zinc monosulfide (space group F-43m), Zn-site Ca at the (111) ISF, q = 0
functional: r²SCAN
remark: not checked against measurements
E<sub>seg</sub> at the site nearest the fault plane, negative for binding: -0.094 eV
Δγ per 1% of sites (dilute random solution estimate): -2.0 mJ/m²

RhAl (space group Pm-3m), Co on Rh's site at the antiphase boundary on (110), with a shift of 1/2[1-11], after sliding sideways from the ideal structure
functional: RPBE on r2SCAN geometries
remark: not checked against measurements; this method finds another magnetic state
E<sub>seg</sub> at the site nearest the fault plane, negative for binding: 0.087 eV
ΔE<sub>seg</sub> (most favorable site near the fault, negative = segregation favored): 0.023 eV